Task: estimate the SevenNet-l3i5 (machine-learned potential) result for Ti3YN in Pm-3m.
Answer: heat of formation -0.6 eV/atom